Simulation summary

Pt(MeCp)Me3 adsorbed on bare NiAl(110), coverage 1.08 per nm², intact | r2SCAN+rVV10 | adsorbate net charge from Bader analysis: 0.01 e | work function change upon adsorption: -0.35 eV
Al/Ta co-substituted rutile TiO2 (1 Al and 1 Ta per 8 f.u., each replacing one Ti), lowest arrangement found, (110) film at -2% biaxial strain, space group Cm, the ideal rutile cell's axes a ≤ b | PBEsol on r2SCAN+rVV10 geometries (remark: not checked against measurements; for one orientation of the dopants) | average tantalum Born charge along a: 6.82 e | mean tantalum dynamical effective charge along the b axis: 6.82 e | average c-axis Born charge of tantalum: 8.59 e | average oxygen Born charge along a: -2.80 e | mean oxygen dynamical effective charge along the b axis: -2.80 e | average c-axis Born charge of oxygen: -3.34 e